1. FeSnNi₆ [P4/mmm, No. 123]: DFT (r2SCAN) cell volume per atom 11.7 Å3/atom